Computed values

We ran DFT (PBEsol) on fluorite-type CoSi2 (Fm-3m, cubic) (under uniaxial strain of +2% in the [110] direction) and found that its bulk resistivity at room temperature is 9.5 μΩ·cm. In experiments on unstrained CoSi2 (fluorite, Fm-3m), the resistivity is 15 μΩ cm (298 K, approximate). We ran r2SCAN meta-GGA on intermetallic LiPt7 (Fm-3m, cubic) and found that its bulk resistivity at room temperature is 11.4 μΩ·cm.